{"compound": "Ba12Zn12PdZrS28", "space_group": "I4/m, No. 87", "system": "(211) surface plane", "method": "DFT-r2SCAN", "remark": "may be polar", "specific surface energy [J m⁻²]": 0.6}
{"compound": "Mn5FeCo6", "space_group": "Cmmm", "system": "(150) surface", "method": "DFT-r2SCAN", "specific surface energy [J m⁻²]": 2.3}
{"compound": "Ti2Fe2Os2AlSb", "space_group": "P-4m2", "system": "(110) surface, no spin", "method": "DFT-r2SCAN", "remark": "may be polar", "specific surface energy [J m⁻²]": 2.9}
{"compound": "AsS2", "space_group": "P21, No. 4", "system": "(010) surface plane", "method": "r2SCAN+rVV10", "specific surface energy [J m⁻²]": 0.2}